EAM (force field) predicts that Pt2NiCu9 [P-3m1] has a bulk modulus of 156 GPa.

MACE-MPA-0 (machine-learned potential) predicts that tetragonal LaMo2Si2C [P4/mmm, No. 123] has a shear modulus (Hill average) of 86.99 GPa, a Young's modulus (Hill average) of 224.0 GPa, an elastic constant C11 of 340.9 GPa, an elastic constant C12 of 151.3 GPa, an elastic constant C13 of 99.97 GPa and an elastic constant C33 of 238.7 GPa.